DFT results

bare, unpassivated (100) TiN, C atom (in C4H10O3P; bonded to 2 H and 2 C; one of 2 alike) of reacted BuPO3H2 (split into C4H10O3P (on Ti) and H (on Ti)), adsorbate coverage of 0.56 per nm² by r2SCAN+rVV10 (remark: other products may be lower) -> distance from C to its nearest bonded H neighbour 1.09 Å, longest C–H bond length 1.10 Å, bond distance R(C–C) 1.52 Å, height above the topmost non-hydrogen atom of the adsorbate-free surface 5.3 Å
amorphous In-Ga-Zn oxide (In:Ga:Zn = 1:3:6), In atom (neighbours O at 2.03, 2.06, 2.10 and 2.13 Å; nearest metal Zn at 2.96 Å; 4.64 Å from the defect) at an O vacancy holding one H (charge 0; as H on metal; the missing O was bonded to 1 Ga and 3 Zn; nearest metals Zn at 1.6 Å, Ga at 1.8 Å, Zn at 2.2 Å, Zn at 2.7 Å and Zn at 3.5 Å) by HSE06 on r2SCAN geometries (remark: not checked against measurements; a learned potential made the glass; this method's Ga and In couplings were 30 to 70% too small in two measured radicals; the isotropic part lacks core polarization; this form is never the stable one in HSE06) -> isotropic hyperfine parameter a for In-115 178 MHz, weakest principal hyperfine coupling to the indium-115 nucleus 174 MHz, second-strongest principal hyperfine coupling to the indium-115 nucleus 175 MHz, ¹¹⁵In A-tensor principal value (largest by absolute value) 185 MHz